Al$_2$Pd$_4$ScTi (No. 123) | r2SCAN (remark: metallic, and in good metals electrons carry most of the heat) | K/μ: 3.46 | P-wave velocity V$_P$: 5.29 km s⁻¹ | shear-wave speed c$_s$: 2.42 km s⁻¹ | Debye sound velocity v$_D$: 2.72 km s⁻¹ | Θ$_D$: 326 K | minimum lattice thermal conductivity: 0.91 W/(m·K)
Ca$_2$Pd$_5$Zn$_5$ (No. 47) | r2SCAN | Pd 4d electron count per atom (filled states): 9.6 | DOS-weighted average of E − E$_F$ over occupied Pd 4d states: -3.06 eV | Zn 3d electron count per atom (filled states): 10 | DOS-weighted average of E − E$_F$ over occupied Zn 3d states: -7.48 eV
Co$_3$Zn$_4$ (No. 139) | r2SCAN | interband contribution to ε$_2$ at 0.5 eV: 48 | interband contribution to ε$_2$ at 0.75 eV: 36 | interband contribution to ε$_2$ at 1 eV: 32 | interband contribution to ε$_2$ at 1.25 eV: 34 | interband contribution to ε$_2$ at 1.5 eV: 22 | interband contribution to ε$_2$ at 2 eV: 17
Br$_8$FTc$_2$ (No. 2) | r²SCAN+rVV10 | first-neighbor distance r(Tc–F): 2.03 Å | first-neighbor distance r(Tc–Br): 2.39 Å
As$_3$Sb$_2$Sc$_6$Te (No. 12) | r2SCAN | density of states at the Fermi level with spin-orbit coupling: 0.24 per eV per atom
Ba2HfO2S2 (I4/mmm) | r²SCAN with spin–orbit coupling | bandgap (r2SCAN, SOC included): 2.86 eV
CaHfGeO5 (C2/c) | r2SCAN | dE_g/dP: 33.3 meV/GPa | calculated band-gap deformation potential dE_g/d ln V: -3.39 eV | calculated derivative of the smallest direct gap with respect to ln V: -3.39 eV | bulk modulus B: 102 GPa
Ir$_2$Mg$_2$RhZn$_5$ (No. 127) | r2SCAN | interband contribution to ε$_2$ at 3 eV: 12 | interband contribution to ε$_2$ at 5 eV: 8.5
Ce2InGe2 (P4/mbm) | r2SCAN | total magnetic moment per atom: 0.00 μB/atom
TiTa3C2As2 (P3m1) | r2SCAN | average Bader volume of Ti: 9.1 Å3 | average Bader volume of Ta: 12.4 Å3 | average Bader volume of C: 12.3 Å3 | average Bader volume of As: 20.3 Å3
Cs$_2$LaPuSe$_4$ (No. 10) | r²SCAN+rVV10 | Cs 5p electron count per atom (filled states): 6.0 | normalized first moment of the occupied Cs 5p projected density of states about the VBM: -9.01 eV | La 5d electron count per atom (filled states): 1.7 | La 4f electron count per atom (filled states): 0.2 | normalized first moment of the occupied La 4f projected density of states about the VBM: -1.66 eV | Pu 6d electron count per atom (filled states): 2.0
CrFeNbTa (No. 99) | r2SCAN | 11 component of the elastic stiffness tensor in Voigt notation: 339 GPa | 12 component of the elastic stiffness tensor in Voigt notation: 128 GPa | 13 component of the elastic stiffness tensor in Voigt notation: 119 GPa | 33 component of the elastic stiffness tensor in Voigt notation: 350 GPa | 44 component of the elastic stiffness tensor in Voigt notation: 57.3 GPa | 66 component of the elastic stiffness tensor in Voigt notation: 52.6 GPa